Computed values

[B2GP-PLYP-D3(BJ)//ωB97X-D3(BJ)] gas-phase dissociative electron attachment e⁻ + InMe(NMe2)2 → In(NMe2)2⁻ + CH3 (remark: not checked against measurements): thermodynamic threshold energy at 0 K = 0.59 eV
[r²SCAN] interstitially incorporated C close to where the SiO2 film meets the 4H-SiC(11-20) substrate, in amorphous SiO2, 4.7 Å from interface 1, coordinated by 2 O and 1 Si in charge state +2 and by 1 O and 2 Si in charge state -2 (remark: one site in one model; includes a wider rearrangement of the stack; not converged with the cell's size; the same calculation in HSE06 missed its lab check): +2/0 trap level above the valence band edge of 4H-SiC = 1.02 eV, 0/-1 trap level above the valence band edge of 4H-SiC = 2.13 eV
[rev-vdW-DF2] the reaction cyclo[CH2CH2CH2CH2CH2CH2]* → cyclo[CH2CH2CH2CH2CH2CH]* + H* on Si-terminated tetragonal MoSi2(112): C-H bond length in the transition state (breaking bond) = 1.48 Å, magnitude of the TS imaginary frequency with the slab atoms held fixed = 1224 cm^-1, net Bader charge of the adsorbate at the transition state = -0.38 e, ZPE correction to the forward barrier = -0.16 eV
[r2SCAN ΔSCF on r2SCAN+rVV10 geometries] a-Al2O3 (7.2 F/nm²), O atom (bonded to O and Al of the surface) of adsorbed atomic O, at a coverage of 0.90/nm² (remark: not checked against measurements; one small patch, and a learned potential made the glass; the surface is metastable, as it has a lower form; a bond of the surface opens): O 1s CLS in the initial-state approximation, relative to O bonded to 2 H in an isolated H2O molecule = 1.82 eV
[r²SCAN] low-density amorphous InGaZnO4 (4.75 g/cm³), O atom (neighbours Ga at 1.82 Å (which has 4 O), In at 2.09 Å (4 O), In at 2.13 Å (3 O); 3.35 Å from the defect) at an O vacancy holding one H (charge -1; as H on metal; the missing O was bonded to 1 In, 1 Ga and 1 Zn; nearest metals In at 2.0 Å, Zn at 2.0 Å, Ga at 2.0 Å, Ga at 3.0 Å and Zn at 3.7 Å) (remark: such values missed their lab check; a learned potential made the glass; it may ionize in a larger cell; metals trap two of the electrons, and in HSE06 such forms are almost never as stable as charge +1): ¹⁷O quadrupole coupling C_Q (eQV_zz/h) = 4.11 MHz, EFG asymmetry parameter η = 0.40
[PBE0-D3(BJ)//ωB97X-D3(BJ)] the gas-phase reaction MoO2Br2 + cyclo[OSiH2OSiH2] → MoO2(OSiH2OSiH2Br)Br, second reactant: a molecular model of a siloxane ring of two Si; surface modeled: silica (remark: not checked against measurements): enthalpy of the singlet transition state relative to the separated reactants at 298 K = -8.0 kJ mol⁻¹
[r²SCAN] Si in Fd-3m, (100) cleavage through a layer of substitutional In on Si sites, In coverage 1.69 atoms nm⁻² or 1 per 4 primitive 1×1 cells, no net cell charge, cleavage through a 1.36 Å interlayer gap: rigid-body separation energy E_sep at a crack opening of 0.25 Å = 0.237 J/m², rigid-body separation energy E_sep at a crack opening of 0.45 Å = 0.677 J/m², rigid-body separation energy E_sep at a crack opening of 0.65 Å = 1.227 J/m², rigid-body separation energy E_sep at a crack opening of 0.9 Å = 1.939 J/m², rigid-body separation energy E_sep at a crack opening of 1.4 Å = 3.015 J/m², rigid-body separation energy E_sep at a crack opening of 2.2 Å = 3.851 J/m²
[BEEF-vdW on rescaled rev-vdW-DF2 geometries] one O atom replacing one Si atom 5.1 Å under the Si-terminated (011) face of PtSi, b < a < c setting, O relaxes off-site (remark: the same calculation in rev-vdW-DF2 missed its lab check on pure metals): substitutional formation energy E_f (μ_O from gaseous H2O minus H2, μ_Si from bulk solid Si) = 2.72 eV